[r²SCAN] K₄ZnF₆ (space group #167): effective hole mass parallel to the ab plane = 20 m_0, c-axis hole effective mass = 16 m_0
[r²SCAN] Nb₅VRu₂ (space group #139) (remark: metallic, and in good metals electrons carry most of the heat): Pugh's ductility index (B/G) = 2.67, longitudinal wave speed c_L = 5.97 km/s, transverse speed of sound = 2.98 km/s, Debye velocity = 3.35 km/s, Debye temperature (Θ_D) = 394 K, κ_ph,min = 1.0 W/(m·K)
[r²SCAN] BaLaAl₂Ge₂ (space group #164): ε_1 at 633 nm = 9.5, imaginary permittivity ε″ at 633 nm = 15
[r²SCAN] CaNiNb2N4 (space group Cmcm): mean atomic volume = 11.1 Å3/atom
[r²SCAN] Cu₃Mn₄S₈ (space group #8): avg. Bader vol. (Cu) = 13.1 Å^3, avg. Bader vol. (Mn) = 10.5 Å^3, avg. Bader vol. (S) = 23.1 Å^3
[r2SCAN+rVV10] CsInTe2 (space group C2/c): energy above hull (E_hull) = 0.0 meV per atom, cohesive energy = 3.02 eV atom⁻¹, density ρ = 4.87 g/cc, formation enthalpy with spin-orbit coupling = -0.913 eV atom⁻¹
[r2SCAN+rVV10] AgC₃O₂N₄H₃ (space group #2): valence band DOS mass = 18 m_0, valence-band effective DOS at 300 K = 1.9e+21 cm^-3, splitting of the top two valence bands = 0.35 eV
[r²SCAN] Sc₂MgHfN (space group #123): unscreened intraband plasma energy = 3.15 eV, smallest principal value of unscreened ħω_p = 2.95 eV, lowest plasmon frequency = 15.64 eV, interband threshold energy E_ib = 0.44 eV, solar absorptance of an opaque sample = 51 %, daylight transmission at 10 nm thickness = 27 %